DFT results

crystal  system  theory  remark  result
a-HfO2 with an OH site density of 6.7 sites/nm²  reaction O-H* + Mo(cht)(CO)3 → O-Mo(CO)3(cht·H)* (Mo(cht)(CO)3 = tricarbonyl(cycloheptatriene)molybdenum), A = 1.19 nm², P = 10 Pa  transition-state theory on rev-vdW-DF2//r²SCAN+rVV10  this method missed its lab check on sticking probabilities; a higher saddle may lie on the way; a lower path may exist; one patch of a glass that a learned potential made; with estimated vibrations  log10[k(250 °C)/s⁻¹] for the adsorbed precursor state reacting -3.5
bare Mo(110) surface  reaction Ru(cymene)(chd) → Ru(chd)* + cymene* (Ru(cymene)(chd) = (1,3-cyclohexadiene)(p-cymene)ruthenium), A = 1.12 nm², P = 10 Pa  transition-state theory on optB88-vdW//r²SCAN+rVV10  r2SCAN+rVV10 missed its lab check on sticking probabilities; a higher saddle may lie on the way; crowded by its periodic images; the adsorbed molecule has a nearly broken bond; with estimated vibrations  log10[k(250 °C)/s⁻¹] for the adsorbed precursor state reacting -6.8
bare Cu(111) surface  reaction Hf(OiPr)4 → C12H27HfO4* + H* (by C-H scission; Hf(OiPr)4 = tetraisopropoxohafnium) at a full inhibitor layer of butanethiol (bound by BuSH → C4H9S* + ½ H2; 6.1 per nm²), A = 1.48 nm², P = 10 Pa  transition-state theory on optB88-vdW//r²SCAN+rVV10  not checked against measurements; a surface atom is drawn up, over an unknown barrier; from a constrained structure, not a true saddle; with estimated vibrations  log10[k(250 °C)/s⁻¹] for the adsorbed precursor state reacting -18.9; log10 of the reactive sticking probability at 250 °C -29.9
clean TiN(100) surface  reaction [C6H5N]H* + Y(MeCp)3 → [C6H5N]Y(MeCp)2* + MeCpH (Y(MeCp)3 = tris(methylcyclopentadienyl)yttrium) at a full inhibitor layer of aniline (bound by aniline → C6H6N* + ½ H2; 4.5 per nm²), A = 1.78 nm², P = 10 Pa  transition-state theory on rev-vdW-DF2//r²SCAN+rVV10  not checked against measurements; from a constrained structure, not a true saddle; with estimated vibrations  log10[k(250 °C)/s⁻¹] for the adsorbed precursor state reacting -39.6
β-Si3N4(0001) covered with Cl (6.0 nm⁻²) and NH (6.0 nm⁻²)  reaction Cl* + MoF6 → F* + MoF5Cl, A = 1.50 nm², P = 10 Pa  transition-state theory on rev-vdW-DF2//r²SCAN+rVV10  this method missed its lab check on sticking probabilities; with estimated vibrations  log10[k(250 °C)/s⁻¹] for the adsorbed precursor state reacting -5.9
NH2/H-terminated Si(100)-(2×1) (one of each per dimer, all NH2 on the same side of the dimer row)  reaction Si-H* + Hf(NEtMe)4 → Si-Hf(NEtMe)3* + HNEtMe (Hf(NEtMe)4 = tetrakis(ethylmethylamido)hafnium), A = 1.18 nm², P = 10 Pa  transition-state theory on HSE06-D3(BJ)//r²SCAN+rVV10  r2SCAN+rVV10 missed its lab check on sticking probabilities; a lower path may exist; crowded by its periodic images; with estimated vibrations  log10[k(250 °C)/s⁻¹] for the adsorbed precursor state reacting 3.3
a-SiO2 with an OH site density of 4.1 sites/nm²  reaction O-[C3H9Si]* + GaMe3 → O-GaMe2* + [C3H9Si]Me (GaMe3 = trimethylgallium) at a full inhibitor layer of (dimethylamino)trimethylsilane (bound by SiMe3(NMe2) + H* → SiC3H9* + C2H7N; 2.8 per nm²), less one molecule per cell,, A = 1.45 nm², P = 10 Pa  transition-state theory on ωB97M-V//r²SCAN+rVV10  not checked against measurements; one patch of a glass that a learned potential made; the slab has a lower form; with estimated vibrations  log10[k(250 °C)/s⁻¹] for the adsorbed precursor state reacting -8.4
bare W(110)  reaction MoCp2H2 → MoH(C5H5)2* + H* (MoCp2H2 = bis(cyclopentadienyl)dihydridomolybdenum) at a full inhibitor layer of bis(dimethylamino)dimethylsilane (bound by SiMe2(NMe2)2 → SiC4H12N* + C2H6N*; 1.3 per nm²), 1.48 nm² cell, gas at 10 Pa  transition-state theory on r²SCAN+rVV10  not checked against measurements; from a constrained structure, not a true saddle; the inhibitors move aside, over an unknown barrier; the top may be a constrained point on the way into the layer; with estimated vibrations  log10[k(250 °C)/s⁻¹] for the adsorbed precursor state reacting -5.3
bare Ru(0001) surface  reaction [C4H9S]* + Ta(NtBu)(NMe2)3 → NMe2* + [C4H9S]Ta(NtBu)(NMe2)2 (Ta(NtBu)(NMe2)3 = (tert-butylimido)tris(dimethylamido)tantalum) at a full inhibitor layer of butanethiol (bound by BuSH → C4H9S* + ½ H2; 5.7 per nm²), A = 1.57 nm², P = 10 Pa  transition-state theory on rev-vdW-DF2//r²SCAN+rVV10  not checked against measurements; a surface atom is drawn up, over an unknown barrier; from a constrained structure, not a true saddle; with estimated vibrations  log10[k(250 °C)/s⁻¹] for the adsorbed precursor state reacting -78.7
a-Al2O3 with an OH site density of 7.2 sites/nm²  reaction O-[C3H9Si]* + MoO2(acac)2 → O-MoO(acac)2(O[C3H9Si])* (MoO2(acac)2 = bis(acetylacetonato)dioxomolybdenum) at a full inhibitor layer of (dimethylamino)trimethylsilane (bound by SiMe3(NMe2) + H* → SiC3H9* + C2H7N; 2.7 per nm²), A = 1.11 nm², P = 10 Pa  transition-state theory on HSE06-D3(BJ)//r²SCAN+rVV10  not checked against measurements; one patch of a glass that a learned potential made; the slab has a lower form; with estimated vibrations  log10[k(250 °C)/s⁻¹] for the adsorbed precursor state reacting -9.8
Ge(100)-(2×1) with two H per dimer, one on each dimer atom  reaction HfCl4 → HfCl3* + Cl*, A = 1.28 nm², P = 10 Pa  transition-state theory on optB88-vdW//r²SCAN+rVV10  r2SCAN+rVV10 missed its lab check on sticking probabilities; with estimated vibrations  log10[k(250 °C)/s⁻¹] for the adsorbed precursor state reacting -2.7
(0001) surface of wurtzite CoO bearing 5.7 bridging OH groups per square nanometre, representing cobalt native oxide  reaction RuCpEt(CO)2 → C9H9O2Ru* + H* (by C-H scission; RuCpEt(CO)2 = dicarbonyl(cyclopentadienyl)(ethyl)ruthenium), A = 1.40 nm², P = 10 Pa  transition-state theory on rev-vdW-DF2//r²SCAN+rVV10  this method missed its lab check on sticking probabilities; a lower path may exist; this method nearly closes the oxide's gap; with estimated vibrations  log10[k(250 °C)/s⁻¹] for the adsorbed precursor state reacting 1.4
bare Pt(111) surface  reaction [C5H4N]* + Ru(tmm)(CO)3 → [C5H4N]Ru(tmm)(CO)2* + CO (Ru(tmm)(CO)3 = tricarbonyl(trimethylenemethane)ruthenium) at a full inhibitor layer of pyridine (bound by pyridine → C5H4N* + ½ H2; 4.2 per nm²), A = 1.67 nm², P = 10 Pa  transition-state theory on rev-vdW-DF2//r²SCAN+rVV10  not checked against measurements; a structure isn't fully relaxed; from a constrained structure, not a true saddle; other bonds change too; the top may be a constrained point on the way into the layer; with estimated vibrations  log10[k(250 °C)/s⁻¹] for the adsorbed precursor state reacting -16.3